Calculated properties

Task: estimate the r2SCAN result for PrScO3 [Pnma].
Answer: mean on site force constant (Pr) 204 N/m, mean on site force constant (Sc) 270 N/m and mean on site force constant (O) 163 N/m

Task: estimate the r2SCAN result for BaGa4O7 (barium gallium oxide) [P63/m] (at 600 kelvin).
Answer: frequency below which heat is carried (50%) 55 cm-1 and frequency below which heat is carried (90%) 234 cm-1

Q: What does r²SCAN+rVV10 and r²SCAN give for ordered ZnTe0.75Se0.25 [P-43m] (remark: signs depend on the cell's orientation)?
A: The piezoelectric stress coefficient (e14) is 0.05 C/m².

Q: What does r²SCAN+U give for AgFe(CO3)2 [R-3] (remark: without LO-TO splitting)?
A: The top optical phonon is 1392 cm-1.